First-principles data

NbGe2 (niobium digermanide) (P3212, No. 153), neutral vacant Ge site (Va_Ge), Ge-rich limit, 27-atom supercell; PBEsol; defect formation enthalpy ΔHf 1.94 eV
indium gallium phosphide (InGa2P3) (P21, No. 4), neutral vacant P site (Va_P) (site 3 of 3), 24 atoms per supercell, pure elements as reference; LDA (remark: doubtful: it includes the strain energy of another functional's geometry); defect formation enthalpy ΔHf 3.31 eV
hcp Hf (P63/mmc), neutral Hf vacancy, 36-atom cell, from the pure elements; PBE; defect formation enthalpy ΔHf 2.23 eV [observed: Hf (α (hcp), P63/mmc): vacancy formation energy = 2.45 eV]
SnGe9Si2 (P3m1, No. 156), neutral Sn-on-Ge antisite (Sn_Ge) (site 5 of 9), 36 atoms per supercell, pure elements as reference; PET-MAD-S 1.6 (machine-learned potential); defect formation enthalpy ΔHf 0.28 eV
iridium silicide (IrSi2) (Fm-3m, No. 225), neutral N interstitial (N_i), Si-rich limit, 48-atom supercell; optB88-vdW (remark: doubtful: it includes the strain energy of another functional's geometry); defect formation enthalpy ΔHf 0.76 eV
cubic Laves phase ZrV2, neutral H interstitial (H_i), V-rich limit, 24-atom supercell; RPBE (remark: doubtful: it includes the strain energy of another functional's geometry); defect formation enthalpy ΔHf -0.65 eV
ordered Hf0.4Zr0.2Ti0.4N (C2/m, No. 12), neutral vacant N site (Va_N) (next to 3 Hf, 2 Ti and 1 Zr), 30 atoms per supercell, pure elements as reference; RPBE (remark: doubtful: it includes the strain energy of another functional's geometry); defect formation enthalpy ΔHf 3.17 eV
Ti-V-Zn compound TiVZn6 (P4/mmm, No. 123), neutral vanadium-on-Zn antisite (next to 4 Ti and 8 Zn), 32 atoms per supercell, pure elements as reference; MACE-MPA-0 (machine-learned potential); defect formation enthalpy ΔHf 0.81 eV
tin platinum sulfide (Sn2PtS6) (P-3m1, No. 164), neutral vacant Pt site (Va_Pt), 36 atoms per supercell, pure elements as reference; PET-OMat-S+D3(BJ) (machine-learned potential); defect formation enthalpy ΔHf 3.79 eV
ordered Sn0.5Si0.5O2 (P-421m, No. 113), neutral Sn-on-Si antisite (Sn_Si), 24 atoms per supercell, pure elements as reference; SevenNet-l3i5 (machine-learned potential); defect formation enthalpy ΔHf 3.36 eV
Ga2Al3Sb4As (Cm), neutral Sb-on-Al antisite (site 2 of 3), 30-atom cell, from the pure elements; PBE; defect formation enthalpy ΔHf 1.63 eV
sodium lithium oxide (NaLiO) (P63/mmc, No. 194), neutral vacant Na site (Va_Na), 24 atoms per supercell, pure elements as reference; PBE; defect formation enthalpy ΔHf 2.23 eV
Ta-Mo compound TaMo (R-3m, No. 166), neutral Mo-on-Ta antisite (Mo_Ta) (next to 2 Mo and 6 Ta), Ta-rich limit, 32-atom supercell; r²SCAN; defect formation enthalpy ΔHf -0.22 eV
Ge2SbGaTe5 (P3m1, No. 156), neutral Sb-on-Te antisite (Sb_Te) (next to 3 Ga), 36 atoms per supercell, pure elements as reference; rev-vdW-DF2; defect formation enthalpy ΔHf 0.62 eV
InSbTe3 (R3m), neutral Te-on-In antisite, 35-atom cell, from the pure elements; PET-OMAD-S (machine-learned potential) (remark: doubtful: it includes the strain energy of another functional's geometry); defect formation enthalpy ΔHf 0.69 eV
ordered Sn0.5Ge0.5Si2N4 (R3m, No. 160), neutral vacant N site (Va_N) (next to 3 Si and 1 Sn), 28 atoms per supercell, pure elements as reference; r2SCAN+rVV10 (remark: doubtful: it includes the strain energy of another functional's geometry); defect formation enthalpy ΔHf 3.53 eV
Cs2CuF6 (Fm-3m), neutral Cs vacancy, 36-atom cell, from the pure elements; SCAN (remark: doubtful: it includes the strain energy of another functional's geometry); defect formation enthalpy ΔHf 7.43 eV
Pt7Au (Fm-3m), neutral Au-on-Pt antisite (next to 12 Pt), 32-atom cell, Au-rich; PW91 (remark: doubtful: it includes the strain energy of another functional's geometry); defect formation enthalpy ΔHf 0.53 eV
hafnium carbide (Hf8C5) (R-3m, No. 166), neutral vacant C site (Va_C) (site 3 of 3), C-rich limit, 26-atom supercell; PET-OMAD-S (machine-learned potential); defect formation enthalpy ΔHf 2.07 eV
In4PAs3 (R3m), neutral In vacancy (site 4 of 4), 32-atom cell, from the pure elements; PET-OMat-S (machine-learned potential); defect formation enthalpy ΔHf 3.24 eV
zirconium titanium nitride (Zr2TiN3) (P-3m1, No. 164), neutral vacant Zr site (Va_Zr), 24 atoms per supercell, pure elements as reference; BLYP (remark: doubtful: it includes the strain energy of another functional's geometry); defect formation enthalpy ΔHf 1.72 eV
beta-NaFeO2-type magnesium silicon nitride, neutral vacant Si site (Va_Si), 32 atoms per supercell, pure elements as reference; PBEsol; defect formation enthalpy ΔHf 12.10 eV
Ga2NP (P3m1, No. 156), neutral vacant Ga site (Va_Ga) (next to 1 N), 36 atoms per supercell, pure elements as reference; LDA (remark: doubtful: it includes the strain energy of another functional's geometry); defect formation enthalpy ΔHf 2.88 eV
CdHgZn2S4 (P3m1), neutral Zn-on-Cd antisite, 32-atom cell, from the pure elements; r²SCAN (remark: doubtful: it includes the strain energy of another functional's geometry); defect formation enthalpy ΔHf -0.56 eV
VWSi2C4 (P3m1, No. 156), neutral vacant Si site (Va_Si) (site 2 of 2), 32 atoms per supercell, pure elements as reference; PBE; defect formation enthalpy ΔHf 3.83 eV
ordered Sn1.5Ge0.5SiN4 (Imm2, No. 44), neutral vacant Sn site (Va_Sn) (6-fold site), 28 atoms per supercell, pure elements as reference; PBEsol; defect formation enthalpy ΔHf 6.86 eV
molybdenum tungsten nitride (MoW2N3) (R32, No. 155), neutral vacant N site (Va_N), 24 atoms per supercell, pure elements as reference; SevenNet-l3i5 (machine-learned potential); defect formation enthalpy ΔHf 1.35 eV
ordered CdAs0.5P1.5 (C2, No. 5), neutral As-on-Cd antisite (As_Cd), 24 atoms per supercell, pure elements as reference; r²SCAN (remark: doubtful: it includes the strain energy of another functional's geometry); defect formation enthalpy ΔHf 2.19 eV
ordered CdS0.75Se0.25 (P3m1, No. 156), neutral Cu interstitial (Cu_i), 32 atoms per supercell, pure elements as reference; PBE+D3 (remark: doubtful: it includes the strain energy of another functional's geometry); defect formation enthalpy ΔHf 1.94 eV
Li-Pb compound Li3Pb (Fm-3m, No. 225), neutral vacant Pb site (Va_Pb), Pb-rich limit, 32-atom supercell; PBE; defect formation enthalpy ΔHf 1.44 eV
GaTe (gallium(II) telluride), neutral Te-on-Ga antisite (Te_Ga) (site 2 of 3) in a sheet, Te-rich limit, 36-atom supercell; PBEsol; defect formation enthalpy ΔHf 1.43 eV
3R-CaSi2 (R-3m), neutral Si vacancy, 48-atom cell, Si-rich; r²SCAN; defect formation enthalpy ΔHf 2.63 eV